Formula & Symmetry & Case & Functional & Remark & Result & measured \\
\hline
Al$_{4}$PAsSb$_{2}$ & Ama2, No. 40 & - & DFT-PBE & - & calculated band gap 0.92 eV & - \\
Ru2Co2Ni & R3m & on the lattice of Fe2Co2Ni & LDA (VWN) & - & average DOS within approximately ±0.2 eV of the Fermi level 1.236 states/eV per atom; spin polarization around the Fermi energy -20.05 %; largest single-site spin moment (m$_{max}$) 1.510 Bohr magnetons & - \\
germanium monoselenide & - & sheet, +1.6% equibiaxial in-plane strain & DFT-PBEsol & - & EA 3.55 eV & - \\
half-Heusler HfNiSi & - & biaxial ε$_{∥}$ = +1.5%, (001) plane & GW (G0W0 from PBE) & - & calculated E$_{g}$ (direct) 1.797 eV & - \\
hafnium(IV) nitride & I$\bar{4}$3d, No. 220 & - & DFT-PBE & - & electron effective mass 0.57 m0 & - \\
K$_{3}$SbCl$_{6}$ & Fm$\bar{3}$m, No. 225 & - & HSE06@PBE & - & calculated band gap 4.22 eV & - \\
La$_{2}$CoSiO$_{6}$ & P4/mmm, No. 123 & using the La$_{2}$CoTiO$_{6}$ cell parameters & vdW-DF & doubtful & largest single-site spin moment (m$_{max}$) 1.543 Bohr magnetons & - \\
Li2HOI & Pnma & +5.4% shear strain between [100] and [010] & PET-MAD-S 1.6+D3(BJ) (machine-learned potential) & doubtful: it relaxed to a cell whose proportions differ from the given one's by over 8% & E$_{strain}$ 0.415 meV per atom; τ$_{shear}$ 0.199 GPa & - \\
Bi$_{2}$ScAlO$_{6}$ & P4/mmm, No. 123 & - & TPSS & doubtful & directional harmonic mean hole mass ⟨1/m$_{h}$*⟩⁻¹ 1.424 m0 & - \\
ZrNb$_{5}$CN$_{5}$ & P4mm, No. 99 & uniaxial [001] strain of -0.8% & DFT-PBEsol & - & average DOS within approximately ±0.4 eV of the Fermi level 0.447 states/eV per atom; stress along the uniaxial loading direction (positive for tension) -4.773 GPa & - \\
TaSTe & P$\bar{6}$m2, No. 187 & - & DFT-PBE & - & average DOS within approximately ±0.2 eV of the Fermi level 1.112 states/eV per atom & - \\
HfVTiN3 & P-3m1 & P-3m1 order with 0% unlike pairs & DFT-PBEsol & - & ρ 9.092 g/cm³; mean NN distance 2.119 Å; lattice parameter a 3.031 Å; unit-cell parameter c 14.66 Å & - \\
ZrCr$_{3}$B$_{2}$ & P6/mmm, No. 191 & - & PET-OMat-S (machine-learned potential) & - & Hill shear modulus 90.13 GPa; E$_{VRH}$ 239.3 GPa; elastic stiffness constant C$_{11}$ 322.6 GPa; elastic stiffness constant C$_{12}$ 164.6 GPa; elastic stiffness constant C$_{13}$ 196.9 GPa; elastic stiffness constant C$_{33}$ 326.1 GPa & - \\
Ba3ZrTi2O9 & Amm2 & -1% biaxial strain in the (001) plane & DFT-PBEsol & - & electron effective mass 0.61 m0 & - \\
SnWO$_{5}$ & Pmc2$_{1}$, No. 26 & - & DFT-PBEsol & - & ρ 5.516 g/cm³; mean NN distance 1.869 Å; lattice parameter a 3.548 Å; b lattice parameter 5.152 Å; unit-cell parameter c 12.60 Å; mean bond length between the Sn site and its 5 nearest neighbours 2.027 Å & - \\
germanium & - & - & CHGNet 0.3.0 (machine-learned potential) & - & theoretical Vickers hardness (H$_{v}$, empirical model) 0.651 GPa; longitudinal wave speed c$_{L}$ in a polycrystal 3.429 km s⁻¹; polycrystalline transverse sound velocity 0.924 km s⁻¹; Debye temperature from elastic constants 109.0 K & Knoop hardness 780 kgf/mm² (diamond, 300 K), longitudinal speed of sound 5400 m/s, transverse speed of sound 3.2 km/s (cubic), Debye temperature 374 K \\